Simulation summary

* α-cristobalite SiO2(101) with 4.9 single silanols per nm², Cl atom (in Cl2MoO; bonded to Mo) of the adsorbed product of the step O-MoOCl3* + H → O-MoOCl2* + HCl (earlier: MoOCl4 binds at O-H and loses Cl as HCl), coverage 0.61 per nm²: r²SCAN+rVV10 (remark: the product may have lower forms) r(Cl-Mo) 2.29 Å, z coordinate relative to the highest non-hydrogen atom of the slab without adsorbate 2.6 Å
* NO* on Ni/Si-terminated NiSi(111), 1.16 nm² surface supercell: optB88-vdW//rev-vdW-DF2 (remark: not checked against measurements; the surface itself rearranges; at best metastable in rev-vdW-DF2) mean adsorption energy (per adsorbate, negative for favorable adsorption) at a surface density of 10.4 nm⁻² -1.88 eV
* dissociation of adsorbed SiBrCl2 into SiBrCl* and Cl* on Si-terminated t-WSi2(112) (tetragonal): r²SCAN+rVV10//rev-vdW-DF2 (remark: the same calculation in rev-vdW-DF2 missed its lab check) activation energy from the adsorbed reactant 0.21 eV
* interstitial H near the interface of amorphous HfO2 on amorphous SiO2, 2.1 Å into the amorphous SiO2 from interface 1, bonded to 1 O at charge +1, bonded to 1 Hf + 1 Si at charge -1: r2SCAN (remark: one site in one model; shallow levels aren't counted; its depth differs with its charge) stable charge state at the a-HfO2 VBM 1 e, equilibrium charge state at EF = EC in a-HfO2 -1 e
* hydroxylated bixbyite In2O3(111), with 3.4 bridging OH per nm², band of the bend of OH bonded to three In (the higher in wavenumber of 2 such; one mode per cell) at the reacting site after the step O-H* + MoO2Cl2 → O-MoO2Cl* + HCl, 1.8 nm² cell: rev-vdW-DF2 (remark: such values missed their lab check in r2SCAN+rVV10; the product may have lower forms) harmonic frequency 662 cm^-1
* amorphous InGaZnO4 (a-InGaZnO4), In atom (neighbours O at 2.11, 2.12, 2.13 and 2.27 Å; nearest metal Zn at 3.04 Å; 2.05 Å from the defect) with the most spin in its sphere at an O vacancy (charge +1; the missing O was bonded to 1 In and 3 Zn; nearest metals Zn at 2.0 Å, In at 2.1 Å, Zn at 2.2 Å, Zn at 2.5 Å and Zn at 3.4 Å): r2SCAN (remark: a learned potential made the glass; it may ionize in a larger cell; this form is never the stable one in HSE06) local s spin magnetization inside the PAW sphere 0.089 electrons, spin-up minus spin-down p occupancy of the atom's PAW sphere 0.050 electrons, d component of the site-projected spin magnetisation (PAW sphere) 0.007 electrons
* an adlayer of atomic O on Si/Ti-terminated C54-TiSi2(131) (axes a < b < c), 1.11 nm² cell: harmonic free energies on optB88-vdW//rev-vdW-DF2 (remark: not checked against measurements; rough, and ignores reactions; a lower bound, as no denser layer was counted) equilibrium surface density of the adlayer, 200 °C, 10 Pa O2 16.3 per nm², equilibrium surface density of the adlayer, 300 °C, 10 Pa O2 16.3 per nm², equilibrium surface density of the adlayer, 400 °C, 10 Pa O2 16.3 per nm²
* gas-phase dissociative electron attachment e⁻ + Ga(acac) → Ga + acac⁻, acac: acetylacetonato: ωB97M-V//ωB97X-D3(BJ) (remark: not checked against measurements) 0 K thermochemical limit for the reaction 1.57 eV
* cleavage of the Si–Si bond in the Si cluster model Si(SiH3)2(OH)-SiH3 by aqueous NH2O⁻, 3 additional explicit H₂O, etchant at 1 mol L⁻¹, associative reaction path: PBE0-D3(BJ)/SMD//B3LYP-D4 (remark: this method missed its lab check) Gibbs free energy of the product complex relative to the separated reactants at 25 °C -74.4 kJ mol⁻¹
* gas-phase dissociative electron attachment e⁻ + MgCl(NMe2) → Mg(NMe2) + Cl⁻: CCSD(T)//ωB97X-D3(BJ) (remark: not checked against measurements) 0 K thermochemical limit for the reaction 1.31 eV
* H-terminated Si0.5Ge0.5(100)-(2×1) (one H per dimer atom), band of the Mo-Si stretch of Si bonded to two Ge, Mo and Si (mixed with the motion of the slab's own bonds; one mode per cell) at the reacting site after the step Si-H* + MoO2Cl2 → Si-MoO2Cl* + HCl, 1.2 nm² supercell: r²SCAN+rVV10 (remark: one random arrangement of the alloy; the product may have lower forms) average length of the stretching bonds 2.538 Å, longitudinal interatomic force constant (Cartesian IFC) of the bond 7.6 eV/Å²
* HfZrO4 (Pc), Ti on Hf's site, polar orthorhombic phase, Hf and Zr in alternate (001) planes, charge +1, spin 1/2, about C1 symmetry, nucleus: Zr with 7 O at 2.03 to 2.29 Å, 2.29 Å from the atom with the most spin: PBEsol on HSE06 geometries (remark: not checked against measurements; a lower, rearranged state exists) ⁹¹Zr nuclear quadrupole coupling constant (NQCC) -35.3 MHz
* polar orthorhombic (Pca21) Hf0.5Zr0.5O2 with Y on 6.25% of the cation sites, Ti on 3.12% of the cation sites and compensating vacancies on 1.56% of the O sites, stress-free, one quasi-random Zr15Hf14Y2TiO63 cell: PBEsol mean strain-clamped static permittivity, electronic plus ionic 25.6, long-axis (a) static dielectric constant, strain-clamped 21.8, εb at fixed strain (static) 26.7, clamped static relative permittivity along the polar axis c 28.4
* gas-phase reaction GeCl3(Me-amd) → GeCl3 + Me-amd, Me-amd: N,N'-dimethylacetamidinato: a collision-limit estimate on ωB97M(2)//PBE0-D3(BJ) (remark: not checked against measurements) common logarithm of an upper bound on the high-pressure-limit rate constant in s⁻¹ at 200 °C -17.0, common logarithm of an upper bound on the high-pressure-limit rate constant in s⁻¹ at 300 °C -10.6, common logarithm of an upper bound on the high-pressure-limit rate constant in s⁻¹ at 400 °C -6.0
* In-Ga-Zn oxide (amorphous, 4:1:1 metal atomic ratio), Zn atom (bonded to 5 O; 3.91 Å from the defect) at interstitial H (charge +1; as a hydroxyl; nearest metals In at 2.7 Å, Ga at 2.7 Å, In at 2.7 Å, In at 2.8 Å and In at 2.9 Å): LAK on r²SCAN geometries (remark: such values missed their lab check; a learned potential made the glass) ⁶⁷Zn quadrupolar coupling constant C_Q 27.2 MHz
* amorphous SiBCN with 8% H (modelled as Si28B24N54C8H10), reaction Si-N + HF → Si-F + H-N of one molecule with one Si-N bond, at one 1.74 Å bond picked as typical, with the attacked Si bonded to 4 N, and the leaving N to 1 B and 2 Si at angles of 116° and 121° to the bond: r²SCAN+rVV10 (remark: the glass is a bond-switching model; other bonds change too; this glass's gap and easiest reactions may be those of defects) ΔE_ZPE (free gas + empty glass → pre-reactive complex) 0.06 eV